NbNiGe [P4/nmm] by DFT-PBEsol -> elastic constant C33 317.8 GPa, elastic constant C44 80.15 GPa, free-carrier plasma energy averaged over all directions 3.633 eV, in-plane Drude plasma frequency 2.980 eV, free-carrier plasma energy in the c direction 4.673 eV, ⟨ρλ⟩ (orientational average) 11.93 10⁻¹⁶ Ω m²
Ba2AuCuP2 [P-6m2] by DFT-HSE06 -> elastic constant C33 94.25 GPa, elastic constant C44 34.96 GPa, νH 0.246, longitudinal wave speed cL in a polycrystal 4.092 km/s, aggregate shear-wave velocity VS 2.375 km/s, Debye temperature ΘD from the average sound velocity 269.4 K
NaLi3Se2 [P-4m2, no. 115] by PBEsol+D3 -> elastic constant C33 65.98 GPa, elastic constant C44 16.49 GPa, νH 0.265, longitudinal wave speed cL in a polycrystal 4.609 km/s, aggregate shear-wave velocity VS 2.607 km/s, Debye temperature ΘD from the average sound velocity 322.9 K
TiRh2Ge2 [I4/mmm] by DFT-PBEsol -> elastic constant C33 297.3 GPa, elastic constant C44 17.71 GPa, νH 0.390, longitudinal wave speed cL in a polycrystal 5.179 km/s, aggregate shear-wave velocity VS 2.201 km/s, Debye temperature ΘD from the average sound velocity 296.1 K